DFT results

formula & space group & method & remark & formation enthalpy [eV atom⁻¹] & measured \\
\hline
Ir4Ni & I4/m & DFT-HSE06 & - & 0.1 & - \\
Zn3V & Cmcm, No. 63 & DFT-HSE06 & doubtful: it includes the strain energy of another functional's geometry & 0.0 & - \\
Mg4ZnCdS6 & C2/m & DFT-HSE06 & - & -1.3 & - \\
Mg2AsPSe6 & R3, No. 146 & rVV10 & - & -0.5 & - \\
ZrSrAsPO8 & Cm, No. 8 & MACE-MPA-0 (machine-learned potential) & - & -2.7 & - \\
CuNiRhSc & F-43m, No. 216 & DFT-r2SCAN & - & -0.4 & - \\
LuNa3I6 & R3, No. 146 & r²SCAN+SOC & - & -1.6 & - \\
InCu2 & Cmcm, No. 63 & MACE-MPA-0 (machine-learned potential) & - & 0.0 & InCu2 (η, P63/mmc): formation enthalpy = -24 kJ/mol \\